{"compound": "H-covered AlN(000-1)", "system": "neutral Y atom on Al's site, H on three top atoms in four, 1.00 nm² cell", "method": "HSE06-D3(BJ)//r2SCAN+rVV10", "remark": "r2SCAN+rVV10 missed its lab check", "segregation energy from the sixth atomic layer to the second atomic layer (negative if favourable) [eV]": -0.20}
{"compound": "H-covered GaN(000-1)", "system": "neutral B atom on Ga's site, H on three top atoms in four, 1.05 nm² cell", "method": "RPBE//r2SCAN+rVV10", "remark": "r2SCAN+rVV10 missed its lab check", "segregation energy from the sixth atomic layer to the second atomic layer (negative if favourable) [eV]": -0.84, "segregation energy from the sixth atomic layer to the fourth atomic layer (negative if favourable) [eV]": -0.07}
{"compound": "Cl/Ge(110)", "system": "neutral Se atom on Ge's site, in-plane supercell area 1.36 nm²", "method": "HSE06-D3(BJ)//r2SCAN+rVV10", "remark": "r2SCAN+rVV10 missed its lab check; includes the strain of a crowded layer; the dopant has lost some of that site's bonds", "segregation energy from the sixth atomic layer to the second atomic layer (negative if favourable) [eV]": -1.04}
{"compound": "clean GaAs (111)B substrate with the (2×2) surface structure", "system": "neutral Be atom on Ga's site, in-plane supercell area 1.66 nm²", "method": "r2SCAN+rVV10", "remark": "this method missed its lab check", "segregation energy from the sixth atomic layer to the second atomic layer (negative if favourable) [eV]": 0.00, "segregation energy from the sixth atomic layer to the fourth atomic layer (negative if favourable) [eV]": 0.06}